Simulation summary

Task: estimate the RPBE//r2SCAN+rVV10 result for the reaction Zn(hfac)* + Hhfac(g) → Zn(hfac)2* + H* (on O) at a top Zn atom (originally bonded to 3 O) on clean w-ZnO(10-10) (1.34 nm² cell) (remark: not checked against measurements; a state may be metastable; crowded by its periodic images).
Answer: reaction energy of ligand uptake -0.38 eV

Q: What does rev-vdW-DF2 give for the (101) surface plane of orthorhombic Rh2Si (Pnma) (outer planes as cut: Rh/Rh/Rh/Si at depths of 0.0/0.2/0.4/0.7 Å, number 2 by rising energy of 2 such terminations, which differ deeper down, axes: 5.5 × 3.9 × 7.4 Å) (remark: not checked against measurements)?
A: The workfunction is 5.0 eV.

Q: What does rev-vdW-DF2 give for interstitial N in the Ta(110) subsurface (1.6 N atoms/nm², most stable site up to 2.15 Å deep)?
A: The N height above the topmost atoms of the clean surface is -0.99 Å, the shortest N–Ta distance is 2.00 Å and the Bader charge on N is -1.69 e.

Q: What does LAK on r2SCAN geometries give for an O atom (bonded to 3 Ga and 1 Zn at 1.85 to 2.12 Å) in amorphous In-Ga-Zn oxide (In:Ga:Zn = 1:3:2) (defect-free, quenched sample 3) (remark: such values missed their lab check; a learned potential made the glass)?
A: The C_Q(¹⁷O) is 2.58 MHz.

Task: estimate the rev-vdW-DF2 result for CH adsorbed on Mo(111) (remark: this method missed its lab check).
Answer: ΔEf [CH4(g)/H2(g) reference] 0.56 eV

Task: estimate the r²SCAN result for V_O + H near the interface of a-SiO2 on a-InGaZnO4 (6.4 Å into the amorphous InGaZnO4 from interface 1) (remark: one site in one model; a nearby site is lower; a lower state of another sort isn't counted; a lower structure may be missing; the passivant doesn't stay bonded at the defect; includes a wider rearrangement of the stack; an unsure charge correction; not checked against measurements).
Answer: binding energy relative to interstitial H 6.0 Å into amorphous InGaZnO4, bound positive, Fermi level at the amorphous InGaZnO4 valence band edge 0.74 eV and Eb (positive if bound) vs. interstitial H 6.0 Å into amorphous InGaZnO4, EF at the conduction band minimum of amorphous InGaZnO4 0.74 eV

Q: What does PBEsol on r2SCAN+rVV10 geometries give for an m-HfO2 (-111) slab in vacuum (P21/c, 6 cation layers) (bare, doped with 1 Al for Hf and 1 F for O per 44 Å² cell, dopants in the second cation layer) (remark: not checked against measurements)?
A: The solution energy (taking up corundum and HF and giving off monoclinic HfO2 and H2O) is 0.273 eV per Al and the vacuum-level step change ΔΔE_vac (doped minus undoped, dopant side minus opposite side) is 0.04 eV.

Q: What does transition-state theory on optB88-vdW//r2SCAN+rVV10 give for MoCl5 adsorbed on a full inhibitor layer of 3-hexyne (bound by hexyne → C6H9* + ½ H2; 3.4 per nm²), less one molecule per cell, on bare W(110) (1.48 nm² cell) (remark: not checked against measurements; with estimated vibrations)?
A: The Arrhenius activation energy of molecular desorption at 400 °C is 4.13 eV, the log10(k_des/s⁻¹) for molecular desorption at 250 °C is -21.1, the log10(k_des/s⁻¹) for molecular desorption at 400 °C is -12.2 and the log10(k_des/s⁻¹) for molecular desorption at 550 °C is -6.6.

Q: What does r2SCAN+rVV10 give for SiH4 on a (2×2)-O overlayer at fcc hollows on Ir(111), θ_O = 1/4 ML (coverage 0.98 per nm², intact) (remark: not checked against measurements; at best metastable, as a reacted form is lower in r2SCAN+rVV10)?
A: The adsorption energy E_ads (negative = exothermic) is -0.31 eV.

Q: What does r2SCAN+rVV10 give for non-polar orthorhombic (Pbcn) HfO2 with Y on 6.25% of the cation sites, compensating vacancies on 1.56% of the O sites and uncompensated vacancies on 3.12% of the O sites (stress-free, one quasi-random Hf30Y2O61 cell) (remark: not checked against measurements; an electronic state is unsure)?
A: The relative energy (polar Pca2_1 phase = 0) is 93.0 meV per formula unit.

Task: estimate the RPBE result for interstitial H at the coincidence interface of Si-terminated CoSi2(111) with bcc Ta(110) (one solute atom per 1.22 nm², matched at 5:8 surface cells, rotated by 24.7°, Ta strained by 0.5% and -1.5%) (remark: the same calculation in r2SCAN missed its lab check; an idealized interface, with no sites tried inside the Ta; the conductor would break within itself first).
Answer: ΔW_sep per solute atom (Rice-Wang), solute on the Ta fracture surface, negative for embrittlement -0.71 eV

Q: What does TASK give for a C vacancy near the interface of SiO2 on 4H-SiC(11-20) (2.2 Å into the 4H-SiC from interface 2, at a site bonded to 4 Si) (remark: one site in one model; one charge is only metastable; the defect moves or rebonds away from this site; the same calculation in HSE06 missed its lab check)?
A: The +2/+1 CTL referenced to the 4H-SiC VBM is -0.64 eV and the 0/-2 CTL referenced to the 4H-SiC VBM is 3.01 eV.